DFT results

HSE06 gives a Si dangling bond (backed by three Si, a model of the Pb1 centre) with As in place of the Si near the interface of Si4O5N2 on Si(001) (1.1 Å into the Si from interface 2) (remark: one site in one model; this method missed its lab check) a Fermi contact coupling of 75As at the atom carrying the most spin, charge state +1 of -4.2 MHz.